1. Ir2P (Fm-3m): optB86b-vdW density of states within about 0.2 eV of the Fermi level 0.303 states/eV per atom, mean Fermi velocity 9.846 10⁵ m/s
2. Sn2SbVO6 (Pmm2, No. 25): DFT-PBEsol density of states within about 0.2 eV of the Fermi level 0.239 states/eV per atom, spin polarisation near the Fermi level 56.91 %, largest spin moment on one atom 0.718 μB